Within transition-state theory on optB88-vdW//r2SCAN+rVV10, bis(ethylcyclopentadienyl)ruthenium adsorbed on methylated a-SiO2 (SiOCH model) with 2.8 Si-CH3 and 1.4 OH per nm² (1.45 nm² supercell) (remark: not checked against measurements; one patch of a glass that a learned potential made; the slab may have a lower form) is found to have a molecular desorption activation energy from the local Arrhenius slope at 250 °C of 0.98 eV, a common logarithm of k_des in s⁻¹ for the molecularly adsorbed species leaving intact at 150 °C of 5.5, a common logarithm of k_des in s⁻¹ for the molecularly adsorbed species leaving intact at 250 °C of 7.8, a common logarithm of k_des in s⁻¹ for the molecularly adsorbed species leaving intact at 350 °C of 9.3 and a common logarithm of k_des in s⁻¹ for the molecularly adsorbed species leaving intact at 450 °C of 10.3.
the gas-phase reaction PtMe2(PMe3)2 → PtMe2(PMe3) + PMe3 was studied in a collision-limit estimate on ωB97M(2)//PBE0-D3(BJ) (remark: not checked against measurements), where its upper limit of log10 k∞ (k∞ in s⁻¹) at 200 °C equals -1.6, its upper limit of log10 k∞ (k∞ in s⁻¹) at 300 °C equals 2.1 and its upper limit of log10 k∞ (k∞ in s⁻¹) at 400 °C equals 4.7.
V_O in low-density a-InGaZnO4 (5.24 g/cm³) (mean over O[3In+1Zn] environments) was studied in DFT-r2SCAN (remark: a learned potential made the glass; not checked against measurements), where its ΔE_site relative to the average oxygen site (charge +2) equals -0.31 eV.
Within DFT-r2SCAN, the O-S pair (interstitial O and S on Cu's site) in Cu (Fm-3m) (108-site supercell) is found to have an O–S interatomic distance (most energetically favourable geometry identified) of 3.19 Å.
Within transition-state theory on optB88-vdW//r2SCAN+rVV10, the reaction [O]* + Mo(CO)6 → [O]Mo(CO)5* + CO at a full inhibitor layer of CF3COOH (bound by CF3COOH → C2OF3* + O* + ½ H2; 3.4 per nm²) on W (110), bare (10 Pa gas pressure, 1.48 nm² cell) (remark: not checked against measurements; no saddle was found; the products lie above the transition state; with estimated vibrations) is found to have a log10 of the net rate per site in s⁻¹ at 150 °C, for this reaction in the absence of competing ones of -8.8, a log10 of the net rate per site in s⁻¹ at 250 °C, for this reaction in the absence of competing ones of -6.7 and a log10 of the net rate per site in s⁻¹ at 350 °C, for this reaction in the absence of competing ones of -5.4.
The reaction Hf(NEtMe)4 → Hf(NEtMe)3* + NEtMe* (opening one of the surface's Si-Si bonds; Hf(NEtMe)4 = tetrakis(ethylmethylamido)hafnium) on H/Si(100)-(2×1) at one H per dimer atom (10 Pa gas pressure, 1.18 nm² cell) was studied in transition-state theory on HSE06-D3(BJ)//r2SCAN+rVV10 (remark: r2SCAN+rVV10 missed its lab check on sticking probabilities; crowded by its periodic images; with estimated vibrations), where its log10 of the rate constant from the adsorbed state in s⁻¹ at 250 °C equals 0.1.
Ge(GeH3)F2-H(aq) (unreacted, with the bond to be attacked shown as a dash) was studied in B3LYP-D4/C-PCM, where its Ge-H bond distance (bond to the leaving group) equals 1.536 Å.
A Ga atom (bonded to 5 O at 1.81 to 2.28 Å) in amorphous Ga2O3 (defect-free, melt-quenched sample 3) was studied in DFT-r2SCAN (remark: such values missed their lab check; a learned potential made the glass), where its ⁷¹Ga QCC (C_Q) equals -27.8 MHz and its quadrupolar asymmetry equals 0.70.
Within r2SCAN-D4//ωB97X-D3(BJ), the gas-phase dissociative ionization e⁻ + GeMe4 → GeMe3 + CH3⁺ + 2 e⁻ (remark: not checked against measurements) is found to have a thermochemical threshold Eth(0 K) of 13.32 eV.
Within r2SCAN+rVV10, the reaction SiH2Cl2(g) → SiH2Cl* + Cl* (dissociative adsorption; SiH2Cl goes to the Ge atom and Cl to the Si atom) at the two atoms of one dimer (bare Si and bare Ge) on (001)-(2×1) surface of Si0.5Ge0.5 strained to silicon (−2.0%), hydrogen-terminated away from the reaction site (2.36 nm² surface cell) (remark: one random arrangement of the alloy) is found to have a transition-state interatomic distance of the Si–Ge bond made in the reaction of 2.83 Å, a transition-state interatomic distance of the Cl–Si bond made in the reaction of 2.32 Å, a TS bond length of the Si–Cl bond that is cleaved of 2.23 Å and a lower bound on ν‡ (imaginary mode, absolute value) of 67 cm^-1.
Within DFT-r2SCAN, an O atom (bonded to 2 In and 2 Zn; 3.52 Å from the defect) at an O vacancy (charge +2; the missing O was bonded to 3 In and 1 Zn; nearest metals In at 2.4 Å, In at 2.5 Å, Zn at 2.7 Å, In at 2.9 Å and Zn at 3.1 Å) in amorphous In-Ga-Zn-O (In:Ga:Zn = 5:1:6) (remark: such values missed their lab check; a learned potential made the glass) is found to have a nuclear quadrupole coupling constant C_Q of ¹⁷O of 2.76 MHz and a quadrupolar asymmetry of 0.54.
A freestanding (101) thin film (t = 0.42 nm) of IrSi (iridium monosilicide) (#62) (6 atomic layers, Ir termination top and bottom, bulk-truncated d12(Ir–Si) = 0.21 Å) was studied in DFT-r2SCAN (remark: not checked against measurements; partly reconstructed from the ideal cut), where its E − E_bulk per atom at 0 K equals 0.836 eV atom⁻¹ and its effective surface energy γ_eff at 0 K (excess energy per nominal area) equals 1.96 J/m2.
Within scalar-relativistic CCSD(T), the isolated neutral Tc–Cd diatomic system (lowest electronic state found, relative to the separated-atom limit) (remark: not checked against measurements) is found to have an interatomic potential at 0.4 Å of 5645.6 eV, an interatomic potential at 0.45 Å of 4025.8 eV, an interatomic potential at 0.5 Å of 2975.0 eV, an interatomic potential at 0.6 Å of 1706.6 eV, an interatomic potential at 0.7 Å of 994.0 eV and an interatomic potential at 0.8 Å of 579.2 eV.
Within ωB97X-D3(BJ), gaseous SiH3(OSiMe3)⁺ (doublet, cation of: (trimethylsiloxy)silane) is found to have a centre-to-ligand Si–H distance of 1.479 Å, a centre-to-ligand Si–O distance of 1.680 Å, a H-Si-H angle (at the central atom) of 112 degrees, a smallest H-Si-O angle (at the central atom) of 106 degrees and a largest H-Si-O angle (at the central atom) of 107 degrees.
Within HSE06 on r2SCAN geometries, an H atom (of a hydroxyl; nearest O at 0.984 and 1.78 Å; its O has Ga at 1.90 Å (which has 4 O), In at 2.61 Å (6 O)) at interstitial H (charge +1; as a hydroxyl; nearest metals Ga at 2.4 Å, In at 2.6 Å, In at 2.7 Å, In at 2.8 Å and In at 3.1 Å) in amorphous In-Ga-Zn-O (In:Ga:Zn = 2:1:3) (remark: such values missed their lab check, which had only other elements; a learned potential made the glass) is found to have a ²H quadrupole coupling constant C_Q of 0.232 MHz and a quadrupolar asymmetry of 0.08.
Within rev-vdW-DF2//r2SCAN+rVV10, the reaction C2H5O* + H2O → EtOH + OH* at a full inhibitor layer of ethanol (bound by EtOH → C2H5O* + ½ H2; 5.7 per nm²) on Ru (0001), bare (1.57 nm² supercell) (remark: r2SCAN+rVV10 missed its lab check on layers' densities and losses; a barrierless path may exist; includes a rearrangement of the surface) is found to have an Ea from the adsorbed state of 0.15 eV.
a free-standing (101) film of 6 cation layers cut from polar orthorhombic (Pca21) Hf0.5Zr0.5O2 (polar axis c, Hf and Zr in alternate planes, bare) was studied in HSE06 on r2SCAN+rVV10 geometries (remark: not checked against measurements), where its polymorph energy of the bulk from which the slab was cut, measured from the monoclinic (P21/c) bulk equals 66.5 meV per cation and its vacuum-level shift on going from the negatively to the positively polarised face equals -0.98 eV.
Mo segregant at the Σ11 (113)[1-10] STGB in fcc Ir (most stable site, solute coverage of 1 atom per 0.86 nm²) was studied in DFT-r2SCAN, where its shortest Mo-Ir distance from the solute equals 2.64 Å, its Q_Bader(Mo solute) equals 1.23 e and its volume of the Voronoi polyhedron around the Mo solute equals 14.0 Å^3.
Within PBE0-D3(BJ), gaseous NbF4(OEt) is found to have a molecular dipole moment of 4.67 D, a HOMO energy level of -9.89 eV, a calculated HOMO-LUMO energy gap of 7.47 eV, a ZPVE of 208.4 kJ mol⁻¹, a S°_298 of 441 J/(mol K) and a harmonic wavenumber of the strongest infrared band of 1164 cm^-1.
Within r2SCAN+rVV10//rev-vdW-DF2, decomposition of adsorbed Al(CH3)2Cl to adsorbed Al(CH3)Cl and adsorbed CH3 on the Co(0001) surface (remark: the same calculation in rev-vdW-DF2 missed its lab check; it probably has a faster way to split; only an estimate, as no saddle converged; a reactant or product has no intact minimum) is found to have an apparent activation energy relative to the gas-phase reactant of -0.28 eV.
the reaction cyclo[CH2CH2CH2CH2CH2CH]* → cyclo[CH2CH2CH2CH2CHCH]* + H* on Si-terminated tetragonal WSi2(112) was studied in optB88-vdW//rev-vdW-DF2 (remark: the same calculation in rev-vdW-DF2 missed its lab check), where its forward activation barrier from the adsorbed reactant equals 1.75 eV.
Within optB88-vdW//rev-vdW-DF2, the reaction Mo((CH3)3CN)2(N(CH3)2)2(g) + 12 HCOOH(g) → Mo(s) + 24 CO(g) + 27 H2(g) + 2 N2(g) (remark: this method missed its lab check, putting depositions too far uphill) is found to have an electronic energy change of the reaction, ΔE of 33.26 eV, a Gibbs reaction energy at 200 °C, all gases at 1 bar each of 0.55 eV, a Gibbs reaction energy at 300 °C, all gases at 1 bar each of -4.85 eV and a Gibbs reaction energy at 400 °C, all gases at 1 bar each of -10.29 eV.
Within B3LYP-D4/C-PCM, the intermediate in the aqueous oxidation of the Si-Si bond of SiH2(OH)-SiF3 (a cluster model of silicon) by HO2⁻ (3 further explicit waters, etchant at 1 mol/L, multistep oxidation; at this point: with the bond whole) is found to have a silicon–silicon separation along the bond to the leaving group of 2.362 Å.
Within r2SCAN with semicore states, an O atom (bonded to 2 In and 1 Zn at 1.94 to 2.18 Å) in amorphous In-Ga-Zn-O (In:Ga:Zn = 2:1:1) (defect-free, melt-quenched sample 5) (remark: such values missed their lab check; a learned potential made the glass; the sign means little, as η is near 1) is found to have a nuclear quadrupole coupling constant C_Q of ¹⁷O of 5.15 MHz.